Within r²SCAN+rVV10, Pb6SeS5 [C2/m] is found to have a cell volume per atom of 27 Å^3/atom. Within HSE06, BiAuO3 [Pnma] is found to have a calculated minimum direct band gap of 2.05 eV, a calculated band gap with SOC of 2.07 eV and a calculated smallest direct gap including spin–orbit coupling (SOC) of 2.10 eV.